First-principles data

When CsHgSb (cesium mercury antimonide) (R3m, #160) is calculated with PET-OMat-S (machine-learned potential), the volume per atom is 45 A^3/atom.